Computed values

mBEEF run on BeZnGe₂Bi₄ (space group I4̄) finished: average DOS within approximately ±0.2 eV of the Fermi level = 0.085 states/eV per atom
LDA run on zinc sulfide (ZnS) (space group R3m), ε_biax = +4.5% in the (0001) plane, all other strains zero finished: total energy per atom referenced to zero strain = 43.87 meV atom⁻¹, average in-plane stress (tensile positive) = 7.557 GPa
HISS run on WTiSi₃C₅ (space group P3m1), uniaxial strain ∥ [112̄0]: -0.8% finished: average volume per atom = 11.2 Å³/atom
PET-OMat-S (machine-learned potential) run on zinc-blende GaAs (space group F-43m), +0.75% shear strain between [110] and [001] finished: frequency of the lowest Γ-point optical mode (negative values denote imaginary frequencies) = 250.6 cm-1
r²SCAN+rVV10 run on L21 VNi₂Al finished: ΔHf = -0.40 eV per atom
HSE06 run on CdZn3S3Te (space group P3m1), -1.5% uniaxial strain along [1-100] finished: cell length a = 4.005 Å, lattice constant c = 13.32 Å, mass density = 4.728 g/cm^3, mean NN distance = 2.409 Å, minimum first-shell coordination distance d_min of S = 2.329 Å, maximum first-shell bond length around sulfur = 2.545 Å
PBEsol run on AlBiS2 (space group P2/c) finished: cell length a = 8.408 Å, lattice constant b = 3.504 Å, lattice constant c = 6.035 Å, mass density = 5.780 g/cm^3, mean NN distance = 2.493 Å, β angle of the conventional unit cell = 104.1 deg
rigid-ion Morse (force field) run on MgAl₂SnO₆ (space group R3), +1.5% isotropic strain within the (0001) plane finished: total energy per atom referenced to zero strain = 6.063 meV atom⁻¹, average in-plane stress (tensile positive) = 6.514 GPa
PBEsol run on BaCaC4N4S4 (space group C2) finished: isotropic aggregate VS = 1.978 km/s, θD from elastic constants = 246.9 K
r2SCAN run on MgSc₂B₆ (space group P6/mmm) finished: 300 K lattice-scattering resistivity in the basal plane = 23.97 μΩ cm, phonon-induced electrical resistivity in the c direction at 300 K = 7.462 μΩ cm, EPC constant λ = 0.299, electron MFP at 300 K = 13.91 nm
PET-OMat-S (machine-learned potential) run on 2H-copper aluminum oxide (space group P6₃/mmc), -2% isotropic strain within the (112̄0) plane finished: total energy per atom referenced to zero strain = 11.74 meV atom⁻¹, average in-plane stress (tensile positive) = -9.519 GPa
HSE06 run on Cs₂SnF₃Br (space group I4mm) (remark: doubtful: it includes the strain energy of another functional's geometry) finished: ΔHf = -2.36 eV per atom